Simulation summary

Within rev-vdW-DF2, Rh(cod)Cp adsorbed on Rh(211) precovered with 7.3 CO per nm² (1.78 nm² cell, cod: 1,5-cyclooctadiene) is found to have a shortest adsorbate-surface Rh-Rh bond length of 2.66 angstrom, a d(C_ads–Rh_surf), shortest of 2.21 angstrom, a r_max(Rh–C), adsorbate-internal bonds of 2.23 angstrom and a longest intra-adsorbate C-C bond length of 1.55 angstrom.